First-principles data

Compound	Space group	System	Method	Remark	Result
HfO2	Pca21	Ru(i) migration, path: the lowest for long-range travel along one line, charge +1	r²SCAN	a rival form or path lies close; the supercell may bias an open shell's anisotropy; a loosely converged saddle; not checked against measurements	strain derivative of the migration barrier for biaxial strain in the (001) plane (tensile positive) -47 meV/%; strain sensitivity of the diffusion (migration) barrier, ∂E_m/∂ε, uniaxial stress along [100], tension positive -27 meV/%
gas-phase dissociative ionization e⁻ + ZnEt(CF3) → ZnEt + CF3⁺ + 2 e⁻	-	-	PBE0-D3(BJ)//ωB97X-D3(BJ)	not checked against measurements	thermodynamic threshold (T = 0 K) 12.05 eV
α-Al2O3(0001)-supported Sn_2 cluster (bare support)	-	most favorable adsorption geometry found, cluster unreacted with the surface	GGA-PBEsol	the same calculation in r2SCAN+rVV10 missed its lab check; the program warned about an electronic state	per-atom atomisation energy of the adsorbed cluster into gas-phase atoms, leaving the clean slab 2.56 eV
bare Ru(0001)	-	reaction SiCl4 → SiCl3* + Cl* (dissociative adsorption), 1.01 nm² cell	RPBE//r²SCAN+rVV10	not checked against measurements	ΔE_ads before reaction (negative if bound) 0.81 eV; product energy referenced to the separated reactants, at the energetically preferred site found -1.35 eV
gas-phase dissociative ionization e⁻ + AsH2(SiMe3) → AsH2 + SiMe3⁺ + 2 e⁻	-	-	B2GP-PLYP-D3(BJ)//ωB97X-D3(BJ)	not checked against measurements	thermodynamic threshold (T = 0 K) 9.10 eV
gas-phase dissociative electron attachment e⁻ + SiEtCl2 → SiCl2 + C2H5⁻	-	-	r²SCAN-D4//ωB97X-D3(BJ)	not checked against measurements	thermodynamic threshold (T = 0 K) 2.39 eV
indium gallium oxide (amorphous, 1 In per 1 Ga)	-	O atom (neighbours Ga at 1.86 Å (which has 4 O), Ga at 1.90 Å (4 O), Ga at 1.92 Å (4 O); 2.61 Å from the defect) at an O vacancy (charge 0; the missing O was bonded to 2 In and 1 Ga; nearest metals In at 1.6 Å, In at 1.8 Å, Ga at 2.2 Å, Ga at 3.6 Å and Ga at 3.7 Å)	r²SCAN	such values missed their lab check; a learned potential made the glass	electric quadrupole coupling constant C_Q of the O-17 nucleus 5.49 MHz; η_Q 0.18
the reaction (Cp)* → CHCHCHCHCH* on Si-terminated NiSi2(111)	-	-	rev-vdW-DF2	-	transition-state C–C bond length for the bond being broken 2.45 Å; rigid-slab imaginary frequency at the first-order saddle point, given as a positive number 374 cm⁻¹; net Bader charge of the adsorbate at the transition state -1.86 e; ZPE correction to E_a,fwd -0.12 eV
amorphous In-Ga-Zn oxide (In:Ga:Zn = 4:2:3)	-	O atom (neighbours In at 2.01 Å (which has 5 O), In at 2.12 Å (6 O), In at 2.20 Å (5 O); 2.64 Å from the defect) at an O vacancy holding one H (charge -1; as H on metal; the missing O was bonded to 2 In and 1 Ga; nearest metals In at 1.9 Å, In at 2.1 Å, Ga at 2.9 Å, In at 3.1 Å and Ga at 3.2 Å)	HSE06 on r²SCAN geometries	such values missed their lab check; a learned potential made the glass; it may ionize in a larger cell; metals trap two of the electrons, and in HSE06 such forms are almost never as stable as charge +1; includes a lasting rearrangement of the glass	electric quadrupole coupling constant C_Q of the O-17 nucleus 5.69 MHz; η_Q 0.55
otherwise uncovered Si0.5Ge0.5(001)-2×1, commensurate with the silicon lattice at −2.0% strain	-	reaction H* + H* → H2(g) (recombinative desorption) at the two atoms of one dimer (Ge-H and Ge-H), 2.36 nm² surface cell	HSE06-D3(BJ)//r²SCAN+rVV10	r2SCAN+rVV10 missed its lab check on barriers; a higher saddle may lie on the way; one random arrangement of the alloy; other bonds change too; the surface rearranged as it relaxed	forward activation energy 2.00 eV; backward barrier from the adsorbed products 0.91 eV
a free-standing (010) film of 6 cation layers cut from polar orthorhombic (Pca21) ZrO2	-	polar axis c, with 3 H2O taken up on each face per 27 Å² cell	PBEsol on r²SCAN+rVV10 geometries	not checked against measurements; some molecules are loosely bound and turn easily; sensitive to the arrangement of H	magnitude of the vacuum-level step across the film 0.01 eV
gas-phase dissociation Ni(CO)2(thf)⁺ → Ni(CO)(thf) + CO⁺	-	thf: tetrahydrofuran	ωB97M-V//ωB97X-D3(BJ)	not checked against measurements; the double hybrid and the other functionals disagree	0 K dissociation energy 9.22 eV